1. non-crystalline Al3O3N, reaction Al-O + HCl → Al-Cl + H-O of one molecule with one Al-O bond, at one 1.76 Å bond picked as typical, with the attacked Al bonded to 2 O and 2 N, and the leaving O to 3 Al at angles of 93° and 137° to the bond, in the product: r2SCAN+rVV10 (remark: a learned potential made the glass; other bonds change too; the attacked bond doesn't fully break) Al(attacked)–O(leaving) distance 1.90 Å, separation between the Al under attack and the incoming molecule's Cl 2.62 Å, Cl–H distance (Cl from the molecule, H the transferred atom) 3.16 Å, separation between the departing oxygen and the hydrogen being transferred 0.99 Å
2. pristine Pd(111), N atom (bonded to 2 H and C) of intact adsorbed aniline, surface concentration Γ = 0.95 nm⁻²: r2SCAN on r2SCAN+rVV10 geometries net Bader charge of the nitrogen atom in the ground state -1.29 e, Bader charge on N in the core-hole state, including the charge of the hole -1.31 e, gain in QTAIM electron population of the adsorbate due to the core hole (exaggerates the charge transfer) 0.65
3. pristine Cu(111), N atom (bonded to 2 C and Ti, and to Cu of the surface; one of 2 alike) of intact adsorbed Ti(NMe2)4, surface concentration Γ = 0.67 nm⁻²: RPBE ΔSCF on r2SCAN+rVV10 geometries (remark: its lab check passed, but had no case like this) binding energy of the N 1s photoemission line (zero at the Fermi level, calibrated using one measured line) 398.43 eV
4. hydroxylated α-Al2O3(1-102) with terminal and bridging OH densities of 4.1 and 4.1 nm⁻² respectively, ordered monolayer of the silanetriol C12H28O3Si (O-H* + R-Si(OH)3 → O-Si(OH)2R* + H2O, R = dodecyl), molecular coverage 4.11 nm⁻², 1 per periodic cell: rev-vdW-DF2 (remark: the silanes aren't cross-linked; protons moved, so the layer isn't quite the equation's product) number of gauche defects in the tails 0 per cell, average number of molecule–surface bonds 2 per molecule, distance from the adsorbed molecule's Si to the surface O it is bonded to 1.63 Å, distance from the adsorbed molecule's O to the surface Al it is bonded to 1.79 Å
5. zircon-type hafnium(IV) silicate, Mn_Hf center, charge 0, spin 3/2, about C2v symmetry, nucleus: Hf with 8 O at 2.09 to 2.27 Å, 3.47 Å from the atom with the most spin, mean of 2 alike: r2SCAN on HSE06 geometries (remark: hardly checked against measurements for such a metal; the isotropic part lacks core polarization) A_iso(¹⁷⁷Hf) 2.15 MHz, axial part (A∥ − A_iso)/2 of the ¹⁷⁷Hf hyperfine tensor 0.21 MHz
6. AlEt3 adsorbed on fluorinated bixbyite In2O3(111), with 3.4 bridging F per nm², coverage 0.56 per nm², reacted: its Al on 1 F and 1 O, rearranged, and in the adsorbate 1 Al-C bond opened and 1 C-C bond formed, and in the surface 1 In-F bond opened: RPBE-D3//r2SCAN+rVV10 (remark: not checked against measurements; electrons probably enter the slab's conduction band, so it's sensitive to the cell and method; counts from the monomer, though the vapour can be largely dimers; other products may be lower) reaction energy for chemisorption from the gas, with reaction at the surface (negative = exothermic) -3.51 eV
7. the reaction SiH3Cl* → SiH2Cl* + H* on Si-terminated CoSi2(111) precovered with 1.8 PF3 per nm², 1.12 nm² cell: harmonic transition-state theory on rev-vdW-DF2 (remark: this method missed its lab check on clean surfaces' barriers; the saddle is mainly another motion than the bond's breaking; DFT didn't follow the whole path) log10 of the forward rate coefficient in s⁻¹ at 200 °C 7.0, log10 of the forward rate coefficient in s⁻¹ at 300 °C 8.0, log10 of the forward rate coefficient in s⁻¹ at 400 °C 8.7, log10 of the reverse rate constant in s⁻¹ at 300 °C, per site at unit coverages 1.6
8. excess Ir atom in non-crystalline ZrO2, total cell charge 0, mean over cells of the lowest-energy site: r2SCAN (remark: a learned potential made the glass) net atomic charge of Ir from Bader analysis 0.09 e, total magnetic moment 1 μB